Simulation summary

* PtAu5 intermetallic (Cmmm): DFT-r2SCAN mean Bader basin volume (Pt) 17.6 Å³, mean Bader basin volume (Au) 17.2 Å³